| formula | system | functional | remark | length of the new Si-H bond in the product [Å] |
|---|---|---|---|---|
| hydrogen-passivated Si₀.₅Ge₀.₅(100)-2×1 surface with a single H bonded to every dimer atom | etch step (*Si)GeH3 → *SiH + GeH2(g) (GeH2 leaving; once the site has reacted with 2 H2), at the Ge that starts bonded to H at 1.53, H at 1.53, H at 1.54 and Si at 2.40 Å, whose 1.53 Å bond breaks, whose 2.40 Å bond breaks, 1.22 nm² cell | r²SCAN+rVV10 | may include the relief of strain in an etched pit; one random arrangement of the alloy | 1.49 |